DFT results

Calculations on the (100) surface plane of tetragonal Ag3Zr2 (space group P4/nmm, No. 129) (thickness t = 7.0 Å) with PBEsol yield a work function of 3.7 eV.
With r2SCAN, we obtain for a neutral tungsten vacancy in orthorhombic Co5RuWNb (space group Pmm2, No. 25) (32-atom simulation cell, with respect to the elemental phases) a formation enthalpy of 3.6 eV.